DFT results

crystal  system  theory  remark  result
a-InGaZnO (In:Ga:Zn = 2:1:3)  O atom (bonded to 1 In, 1 Ga and 2 Zn; 2.56 Å from the defect) at an O vacancy holding one H (charge -1; as H on metal; the missing O was bonded to 2 In and 1 Ga; nearest metals Ga at 2.0 Å, In at 2.4 Å, In at 2.4 Å, Zn at 3.1 Å and Ga at 3.1 Å)  HSE06 on r2SCAN geometries  such values missed their lab check; a learned potential made the glass; it may ionize in a larger cell; metals trap two of the electrons, and in HSE06 such forms are almost never as stable as charge +1; includes a lasting rearrangement of the glass  NQCC C_Q for ¹⁷O -3.87 MHz
Au diffusion along the Σ5(310)[001] STGB in fcc Rh  -  RPBE  the same calculation in r2SCAN missed its lab check  substitutional gold energy relative to the most stable gold state there 0.00 eV; energy of the Au–vacancy pair on the Rh lattice sites above the Au ground-state configuration there 0.96 eV; ΔE of the Au interstitial or interstitialcy vs. the most stable Au configuration there 0.94 eV